Calculated properties

tetragonal Mn3Ag2Cu5 (P4/mmm), (001) plane strained biaxially by +0.8%
functional: PBEsol
mean atomic volume: 13.2 Å³/atom

W3MoTe8 (Pm), +2.25% uniaxial strain along [001]
functional: LDA
D(E) averaged from about 0.4 eV below to about 0.4 eV above E_F: 0.310 states/eV per atom

cubic W6AlSi (Pm-3)
functional: r2SCAN
computed VBM–CBM gap: 0.00 eV

monoclinic InGaAl2O6 (Cm), (010) plane strained biaxially by +4.5%
functional: PBE0@PBE
computed smallest direct gap: 4.574 eV

orthorhombic AlB3N3As (Pmm2)
functional: PBE+D3(BJ)
remark: doubtful
D(E) averaged from about 0.2 eV below to about 0.2 eV above E_F: 0.106 states/eV per atom

monoclinic Mg5Ge3O8 (Cm), under 1 GPa pressure
functional: LDA
remark: doubtful: the cell isn't fully relaxed
electron band mass: 0.43 m₀

trigonal Li2ThN2 (P-3)
functional: HSEsol
computed smallest direct gap: 3.422 eV

hexagonal MnBi (P6_3/mmc), (0001) plane strained biaxially by +2.4%
functional: PBEsol
lattice constant a: 4.313 Å
unit-cell edge length c: 5.528 Å
mass per unit volume: 9.842 g cm⁻³
mean nearest-neighbour distance: 2.806 Å
minimum first-shell distance around Mn: 2.764 Å
distance from Mn to its farthest first-shell neighbor: 2.848 Å
expt.: unstrained MnBi (NiAs type, P63/mmc): a = 4.309, c = 6.132 Å, density 9040 kg/m³

ZrSnS4, ultrathin sheet
functional: PBEsol
remark: without LO-TO splitting
highest-frequency Γ mode without LO–TO splitting: 347 1/cm

tetragonal Mn2TlS2 (I4/mmm)
functional: PBEsol
formation energy per atom: -0.47 eV per atom

monoclinic Ti3N2O3 (Cm), +1% equibiaxial strain in (010), other strain components zero
functional: PET-OMAD-S (machine-learned potential)
elastic strain energy: 2.759 meV atom⁻¹
mean in-plane normal stress in the tension-positive convention: 3.933 GPa

Bi3SbSe6, ultrathin sheet
functional: PBE0@PBE
computed VBM–CBM gap: 1.82 eV

hexagonal MgZn2O3 (P6_3mc), +3% equibiaxial strain in (10-10), other strain components zero
functional: PBE
mean nearest-neighbour distance: 2.033 Å
minimum first-shell distance around Mg: 2.018 Å
distance from Mg to its farthest first-shell neighbor: 2.048 Å

rhombohedral Bi3InS3Se3 (R3m), (001) plane strained biaxially by +2%
functional: PBE+D3(BJ)
computed VBM–CBM gap: 0.33 eV

cubic SnSi7 (P-43m), +1% [110] uniaxial strain
functional: GFN1-xTB (tight binding)
wavenumber of the lowest-lying optical phonon at the Brillouin zone centre (negative if imaginary): 69.97 1/cm

monoclinic Hf2Ti2NbN5 (Cm), +2% [001] uniaxial strain
functional: MACE-MPA-0 (machine-learned potential)
elastic strain energy: 4.327 meV atom⁻¹
uniaxial stress (tension positive): 6.285 GPa

cubic Hf6GaPb (Pm-3), at the lattice parameters of Ta6GaPb
functional: revPBE
D(E) averaged from about 0.2 eV below to about 0.2 eV above E_F: 0.983 states/eV per atom

marcasite FeTe2 (Pnnm), -1% uniaxial strain along [010]
functional: PBE
distance from Te to its farthest first-shell neighbor: 2.567 Å
avg. transverse strain ε_T: 0.157 %

monoclinic YInGa2Al2P6 (Cm), (010) plane strained biaxially by -1.6%
functional: GLLB-SC
computed smallest direct gap: 2.248 eV

rhombohedral Mo6PbS8 (R-3), +2.4% equibiaxial strain in (0001), other strain components zero
functional: PBEsol
mean nearest-neighbour distance: 2.432 Å
minimum first-shell distance around Mo: 2.381 Å
distance from Mo to its farthest first-shell neighbor: 2.727 Å

tetragonal Nd2MnO4 (I4/mmm)
functional: r2SCAN
magnetic moment: 1.55 μB/atom

monoclinic Si6C5Ge (Cm), under 12 GPa pressure
functional: PBE
lattice constant a: 16.68 Å
b: 3.088 Å
unit-cell edge length c: 5.556 Å
mass per unit volume: 3.700 g cm⁻³
mean nearest-neighbour distance: 1.900 Å
minimum first-shell distance around Ge: 2.191 Å

tetragonal Sr2ZrPbO6 (P4/mmm)
functional: PBEsol
remark: doubtful
harmonic average of the effective mass of holes over crystal directions: 0.567 m₀

Co2FeSi (Fm-3m)
functional: WC
computed VBM–CBM gap: 0.00 eV

orthorhombic Zn2Cd4SeTe5 (Pmm2), +2.4% equibiaxial strain in (010), other strain components zero
functional: r2SCAN
harmonic average of the effective mass of holes over crystal directions: 0.212 m₀
mean in-plane normal stress in the tension-positive convention: 2.249 GPa

monoclinic Ca2HfRuO6 (C2/m), at the lattice parameters of Sr2HfRuO6
functional: vdW-DF2
magnetic moment: 0.20 μB/atom

trigonal CrTiHfN3 (P3m1), (0001) plane strained biaxially by -2%
functional: PBE
magnetic moment: 0.36 μB/atom

tetragonal WIr (P4/mmm)
functional: LDA
D(E) averaged from about 0.2 eV below to about 0.2 eV above E_F: 0.451 states/eV per atom
average v_F: 7.745 10⁵ m/s

tetragonal TaNbRu2 (P4/mmm)
functional: PET-OMAD-S (machine-learned potential)
wavenumber of the lowest-lying optical phonon at the Brillouin zone centre (negative if imaginary): 111.7 1/cm

orthorhombic MgHf2O5 (Cmcm), +1% equibiaxial strain in (010), other strain components zero
functional: SevenNet-0 (machine-learned potential)
elastic strain energy: 2.636 meV atom⁻¹
mean in-plane normal stress in the tension-positive convention: 3.074 GPa

rhombohedral In3ScO6 (R3)
functional: RPBE
remark: doubtful
harmonic average of the effective mass of holes over crystal directions: 2.063 m₀

rhombohedral Mg2Zn3O5 (R3m)
functional: rigid-ion Morse (force field)
elastic stiffness constant C44: 29.94 GPa